Computed values

compound, symmetry, system, method, remark, result
3C-carborundum, F-43m, "gold-on-silicon substitution (AuSi), most stable configuration of each charge state", HSE06, the spin is unsure; not checked against measurements, "change in formation energy at a hydrostatic volume change of -1.5% (charge -1, Fermi level at the valence band top) 202 meV; change in formation energy at a hydrostatic volume change of +1.5% (charge -1, Fermi level at the valence band top) -197 meV; change in formation energy at -2% biaxial strain in the (001) plane in the most favourable orientation (charge -1, Fermi level at the valence band top) 119 meV; change in formation energy at +2% biaxial strain in the (001) plane in the most favourable orientation (charge -1, Fermi level at the valence band top) -587 meV; change in formation energy at -1% strain under uniaxial stress along [110] in the most favourable orientation (charge -1, Fermi level at the valence band top) -9 meV"
H2O* + Br* -> HBr* + OH* on Mo/Si-terminated tetragonal MoSi2 (110), -, -, rev-vdW-DF2, this method missed its lab check, activation barrier from the separately adsorbed reactants 0.87 eV
bare NiAl(110), -, "ordered monolayer of the amine C10H6F17N (R-NH2 → RNH2*, R = 1H,1H,2H,2H-perfluorodecyl), 2.89 molecules per nm², 1 per cell", r2SCAN+rVV10 on rev-vdW-DF2 geometries, not checked against measurements, "reaction energy per molecule (from the uncoated surface and the gas, negative if favourable) -1.87 eV; work function of the uncoated surface 4.88 eV"
clean Si(111)-2×2 with adatoms, -, "reaction SiCl4(g) → SiCl3* + Cl* (dissociative adsorption; SiCl3 goes to the Si rest atom and Cl to the Si adatom) at an adatom and the nearest rest atom (bare Si and bare Si), 1.54 nm² cell", r2SCAN+rVV10, -, "change in the cell's outward dipole (with the products adsorbed, from the surface before the step) -0.19 e Å"
tetragonal Li2Sn5, P4/mbm, structure optimized with r2SCAN, r2SCAN+SOC, -, "product ρλ of resistivity and mean free path (constant mean free path, along a) 11.7 ×10⁻¹⁶ Ω m²; product ρλ of resistivity and mean free path (constant mean free path, along c) 10.4 ×10⁻¹⁶ Ω m²; product ρλ of resistivity and mean free path (constant mean free path, from the conductivity's mean over directions) 11.2 ×10⁻¹⁶ Ω m²"
"AbbA BaC-stacked PtSSe/GaS heterobilayer with PtSSe on top, ordered Se-Pt-S from the bottom", -, "atomic planes listed from the bottom, A/B/C for anions, layers strained to share one in-plane unit cell", rev-vdW-DF2, not checked against measurements, electrostatic potential step (vacuum above minus below) -782.7 mV; interlayer shear mode of rigid layers 14.4 cm-1; interlayer breathing mode of rigid layers 28.5 cm-1
In2O3 (Ia-3) doped with molybdenum to 4.8×10²⁰ cm⁻³ (1.56% of the indium sites), -, "neutral dopants periodically arranged on sites of symmetry -3 with 6-fold oxygen coordination, undoped lattice constants from r2SCAN, SOC omitted", TASK on r2SCAN geometries, "not checked against measurements; another form is close in energy, and other methods may prefer it; dopant states pin the Fermi level, so the carrier count is an estimate", magnetic moment per dopant 2.93 μB; magnetic moment on Mo 2.54 μB; magnetic moment on Mo's neighbors -0.11 μB
Ni(acac)2 adsorbed on Ni/Si-terminated NiSi(111) precovered with 3.9 I per nm², -, "1.54 nm² cell, acac: acetylacetonate", rev-vdW-DF2, -, net Bader charge on the adsorbate -2.79 e; work function change on adsorption -0.82 eV; highest harmonic wavenumber of the adsorbate 3091 cm-1
diamond-cubic Ge, Fd-3m, "interstitial C, at the measured lattice, charge +1, spin 1/2, about C2v symmetry, nucleus: Ge with 1 C at 1.95 Å and 3 Ge at 2.43 to 2.55 Å, 1.95 Å from the atom with the most spin, mean of 2 alike", PBEsol on HSE06 geometries, -, net spin on the atom (in its Voronoi cell) 0.007 electrons
Zr(CH3)Cl3 on Al-terminated D0₂₃-ZrAl3(110), -, -, RPBE//rev-vdW-DF2, the same calculation in rev-vdW-DF2 missed its lab check, "formation energy (against Zr(s), CH4(g), HCl(g) and H2(g)) -4.48 eV"
wurtzite-type Al0.86B0.14N(0001) capacitor with N-terminated NbN(111) electrodes at zero bias, -, "8 cation planes thick, ordered alloy with zigzag chains of the rarer cation, rock-salt NbN strained to fit the film, single domain, at the interface that the polarization points toward", r2SCAN+rVV10, not checked against measurements; an electrode reconstructed; an interface reacted; the film reconstructed here, distance from the film's outermost cations to the electrode's first plane 1.66 Å; buckling of the electrode's first plane 0.24 Å; Bader charge of the nearer half of the electrode -7.83 e/nm²; mean Bader charge of the film's outermost N -2.20 e; greatest height of the film's N beyond its outermost cations 0.39 Å
diffusion of the Si self-interstitial along the coincidence interface of tetragonal MoSi2(110) with β-Si3N4(0001), -, "lattices matched 3:1 by surface cells, in-plane rotation 29.9°, Si3N4 lattice strained to fit by 3.1% and 2.8%", r2SCAN, this method missed its lab check; an idealized interface; may depend on the cell's width, "migration barrier in the easiest direction minus the bulk's, plus the segregation energy -4.18 eV"